crystal	space group	case	theory	remark	result
InZn11Ru2	C2	far pair	r²SCAN+D3(BJ)-ATM+SOC	doubtful: it includes the strain energy of another functional's geometry	defect pairing energy (negative when pairing is favourable) -0.030 eV
Ni2Nb2GeSi	Pmc21	(110) facet, 9.8 Å film	HSE12s	-	density of states within about 0.2 eV of the Fermi energy 0.461 states/eV per atom
Sc2C3N6	R-3c	Ti incorporated on the Sc sublattice, 1 in 8	r2SCAN meta-GGA	doubtful: the run may have ended in a false, metastable or unconverged electronic or spin state	average distance from the dopant site to its 6 nearest neighbors 2.140 angstrom
Zn2CuRu	C2/m	neutral missing Ru atom, 36-atom cell, from the pure elements	DFT (PBEsol)	-	defect formation energy 1.15 eV